Compound, System, Method, Remark, Result
bare RuAl(110), "Al atom (bonded to 2 C, and to 2 Ru of the surface) of intact adsorbed AlHMe2, coverage 1.00 per nm²", PBEsol ΔSCF on r²SCAN+rVV10 geometries, "not checked against measurements; partly dissociated, with a bond stretched by over 18%; at best metastable, as a reacted form is lower", "core-level Al 2p3/2 binding-energy shift (relative to Al bonded to H and 2 C in gaseous AlHMe2, after adding the adsorbate-free surface's work function) -3.15 eV"
clean α-Al2O3(0001) surface, "surface Al atom (bonded to 3 O, and to C of the adsorbate; 0.2 Å above the adsorbate-free surface's top heavy atom) beside intact adsorbed CO, adsorbed at an areal density of 0.73/nm²", HSE06 ΔSCF on r²SCAN+rVV10 geometries, -, EB(Al 2p3/2) − EB(substrate Al 2p3/2) 0.18 eV
bare NiAl (110) substrate, "surface Al atom (bonded to 6 Ni and 4 Al, and to S of the adsorbate; level with the adsorbate-free surface's top heavy atom; one of 2 alike) beside reacted COS (split into CO (on Ni) and S (on Al and Ni)), adsorbed at an areal density of 1.08/nm²", PBEsol ΔSCF on r²SCAN+rVV10 geometries, "its lab check passed, but had no case like this; other products may be lower", EB(Al 2p3/2) − EB(substrate Al 2p3/2) 0.37 eV
bare AlN(10-10), "surface Al atom (bonded to 3 N, and to F of the adsorbate; level with the adsorbate-free surface's top heavy atom; Al-N 1.82 to 2.05 Å, Al-adsorbate F 1.76 Å) beside intact adsorbed WF6, coverage 1.08 per nm²", r²SCAN ΔSCF on r²SCAN+rVV10 geometries, "its lab check passed, but had no case like this; partly dissociated, with a bond stretched by over 18%; at best metastable, as a reacted form is lower", EB(Al 2p3/2) − EB(substrate Al 2p3/2) 1.71 eV; ΔBE_initial(Al 2p3/2) vs. substrate peak 1.44 eV; final-state relaxation term in BE(Al 2p3/2) − BE(substrate Al 2p3/2) 0.27 eV